First-principles data

the reaction Ru(Me-amd)2(CO)2* → Ru(Me-amd)(CO)2* + Me-amd* on Ru(0001) (Me-amd: N,N'-dimethylacetamidinate) was studied in harmonic transition-state theory on r2SCAN+rVV10//rev-vdW-DF2 (remark: the same calculation in rev-vdW-DF2 missed its lab check on barriers; a ligand is bound by another atom than usual; DFT didn't follow the whole path), where its log10 of the reverse reaction rate per site in s⁻¹ at unit coverages and 300 °C equals 4.0.
Within harmonic transition-state theory on optB88-vdW//rev-vdW-DF2, the reaction Rh(acac)(cod)* → Rh(cyclo[CH2CH2CHCHCH2CHCHCH])(acac)* + H* on Rh(211) (acac: acetylacetonate, cod: 1,5-cyclooctadiene) (remark: the same calculation in rev-vdW-DF2 missed its lab check on barriers; an adsorbate's ring lies on the surface, and has nearly left its metal) is found to have a log10 of the reverse reaction rate per site in s⁻¹ at unit coverages and 300 °C of 0.8.
*CH₃CH₂I → *CH₂CH₂I + *H on Mo(110) predosed with oxygen to 10.7 atoms nm⁻² (A = 1.12 nm²) was studied in harmonic transition-state theory on rev-vdW-DF2 (remark: this method missed its lab check on clean surfaces' barriers; the layer rearranges into a higher form than its reference, and a lower one may exist; the layer rearranges into a lower form than its reference; the layer has a lower arrangement that the search missed; the barrier may be too high, as the path starts above the reactants' lowest state; further bonds break past the saddle), where its log10 of the reverse reaction rate per site in s⁻¹ at unit coverages and 300 °C equals 5.8.